r2SCAN with HSE06 band edges run on α′-Ga2S3 (No. 9), magnesium replacing gallium (Mg_Ga), site 4a at 0 0.07 0, in the growth that favours it most (remark: further charges may be stable) finished: formation energy E_f of the defect with charge 0 for a Fermi level at the top of the valence band = 1.01 eV, formation energy E_f of the defect with charge -1 for a Fermi level at the top of the valence band = 1.87 eV
r2SCAN+U on a learned potential's paths run on monoclinic LaVO3, interstitial oxygen diffusion, ion charge: -2, path: the easiest finished: E_m = 0.60 eV
r2SCAN+rVV10 run on Sn4TeSe3 (Pm), (100) surface, ending in Sn over TeSe and, on the other side, ending in Sn over 2 Se, Sn and Sn finished: mean E_surf = 0.39 J/m^2, tensile surface stress averaged over both faces and all in-plane directions = 0.4 N/m
HSE06 run on Cs2MnSnTe4 (No. 70), (0 0 1) surface, top layer Cs, then 2 Te, from the bulk band edges finished: EA = 3.22 eV
r2SCAN+rVV10 with HSE06 band edges run on RbSb2 (No. 12), selenium replacing antimony (Se_Sb), site 4i at 0.43 0 0.18 finished: E_ZPL (electron capture, initial charge 0) = 0.51 eV, lattice reorganization energy λ (e⁻ capture, initial q = 0) = 0.42 eV, ⟨ħω⟩ (e⁻ capture, initial q = 0) = 9 meV, S (Huang–Rhys, lower bound) for e⁻ capture at q = 0 = 44.1, classical electron capture barrier for charge state 0 = 0.01 eV
r2SCAN+U run on Zr2MoO6 (P-1), (01-1) surface, ending in O over O and Zr2MoO2 finished: E_surf = 0.91 J/m^2
HSE06 run on AgAl(S0.25Se0.75)2 (No. 122), chemically disordered alloy finished: calculated electronic band gap = 2.47 eV
HSE06 run on Ag3VO4 (C2/c), (31-2) surface, ending in O over 2 O, from the bulk band edges finished: valence band maximum below the vacuum level = 6.13 eV
r²SCAN run on Lu2Ti1.3Sn0.7O7 (No. 227), chemically disordered alloy finished: mixing energy = 3.3 meV per atom, alloy interaction parameter = 0.079 eV per shared site, ρ = 7.77 g cm⁻³, volume in excess of the Vegard's law prediction = 0.7 %
r2SCAN+rVV10 run on KNdGeS4 (No. 4), (1 0 -4) surface, top layer K (out of K2Nd2Ge2), then S, half a plane of K2Nd2Ge2, 3 S, S, 3 S, KNd2Ge2 (out of K2Nd2Ge2) and 3 S, from the bulk band edges (remark: 4f levels left out) finished: EA = 1.59 eV
r²SCAN run on 4H-SiC (No. 186), silicon on the carbon site complexed with fluorine replacing carbon (Si_C–F_C) finished: (+1/+3) level relative to the valence band maximum = 0.14 eV, (0/+1) level relative to the valence band maximum = 2.33 eV, acceptor ionization energy (-1/0) = 2.67 eV
HSE06 run on B20 RuGe (No. 198), gallium replacing germanium (Ga_Ge) finished: acceptor ionization energy (-1/0) = 0.00 eV, (-1/0) level's depth below the conduction band minimum = 0.61 eV
r2SCAN+U run on Y2CuFeO6 (No. 14), (1 1 -3) surface, top layer O, then 3 O, from the bulk band edges finished: valence band maximum below the vacuum level = 6.08 eV
HSE06 run on orthorhombic AgInS2, (0 1 0) surface, top layer AgInS2, then AgInS2, from the bulk band edges finished: EA = 4.82 eV
r²SCAN run on fluorite-type PtIn2, (1 0 0) surface, top layer half a plane of In, then Pt finished: outward displacement of the outermost In atoms relative to the slab centre = -0.22 Å
r2SCAN+rVV10 run on Sr3ZnAl (No. 63) finished: average volume per atom = 34.6 Å3/atom